DFT results

| formula | space group | system | measured | functional | remark | result |
|---|---|---|---|---|---|---|
| tetragonal iron monoselenide | P4/nmm | free-standing 2D crystal, 2 monolayers | - | DFT-LDA | doubtful | density of electronic states g(E) within roughly 0.2 eV on either side of the Fermi level 0.722 states/eV per atom |
| tetragonal SnSiO₄ | P-42₁m | (100) surface plane, 6.7 Å slab | - | DFT (PBEsol) | - | surface energy σ 1.07 J/m^2 |
| tetragonal YPtGa₃ | I-4m2 | - | - | r2SCAN meta-GGA | doubtful: it includes the strain energy of another functional's geometry | formation energy per atom -0.78 eV atom⁻¹ |
| cubic gallium(III) antimonide | - | (110) surface plane, 6.6 Å slab | electron affinity 4.06 eV (single crystal, (110) face, photoelectric threshold minus gap) | HSE06 hybrid DFT | - | electron affinity χ 4.34 eV |